perturbation theory (r²SCAN) predicts that MgIn2SnAs4 (I-42m, No. 121) has an electronic dielectric constant supplied to AMSET of 10.9.
perturbation theory (r²SCAN) gives Bi4CdSe7 (P-3m1, No. 164) an electronic dielectric constant supplied to AMSET of 14.4.
perturbation theory (r²SCAN) predicts that Ca3Bi2Te6 (R-3m, No. 166) has an electronic dielectric constant supplied to AMSET of 10.9.
perturbation theory (r²SCAN) gives Li2Tl2GeTe4 (Ibam, No. 72) (temperature: 600, bands: hse06, carriers: electrons, doping: 19) an electronic dielectric constant supplied to AMSET of 8.7.
perturbation theory (r²SCAN) predicts that PbSb2Te4 (R-3m) has an electronic dielectric constant supplied to AMSET of 31.4.
perturbation theory (r²SCAN) predicts that MgIn2GeN4 (Pmn21, No. 31) (temperature: 300, bands: hse06, carriers: holes, doping: 19) has an electronic dielectric constant supplied to AMSET of 5.8.
perturbation theory (r²SCAN) gives cubic CdS (F-43m, No. 216) (temperature: 900, bands: hse06, carriers: holes, doping: 19) an electronic dielectric constant supplied to AMSET of 5.5.
perturbation theory (r²SCAN) gives CsAl(SeO4)2 (P-3, No. 147) an electronic dielectric constant supplied to AMSET of 2.6.
perturbation theory (r²SCAN) gives Ag2GaBTe4 (I-4) an electronic dielectric constant supplied to AMSET of 10.2.
perturbation theory (r²SCAN) predicts that cubic Mg2Ge has an electronic dielectric constant supplied to AMSET of 12.9.
perturbation theory (r²SCAN) predicts that ordered Mg0.75Cd0.25O (Pmn21, No. 31) has an electronic dielectric constant supplied to AMSET of 3.3.
perturbation theory (r²SCAN) predicts that Zn3BeS4 (R3m, No. 160) has an electronic dielectric constant supplied to AMSET of 5.3.
perturbation theory (r²SCAN) gives ZnGaPS (R3m, No. 160) an electronic dielectric constant supplied to AMSET of 7.3.
perturbation theory (r²SCAN) gives chalcopyrite ZnSiAs2 (temperature: 600, bands: hse06, carriers: holes, doping: 19) an electronic dielectric constant supplied to AMSET of 11.0.
perturbation theory (r²SCAN) predicts that CaIn2P2 (P63/mmc) (temperature: 600, bands: hse06, carriers: holes, doping: 19) has an electronic dielectric constant supplied to AMSET of 10.1.
perturbation theory (r²SCAN) gives Sc3GaS6 (R3) an electronic dielectric constant supplied to AMSET of 7.9.